According to r2SCAN+rVV10 with HSE06 band edges, BP (110) (F-43m)/GaN (110) (F-43m) has a VBM of BP relative to GaN of 2.02 eV and a CBM of BP relative to GaN of 0.965 eV.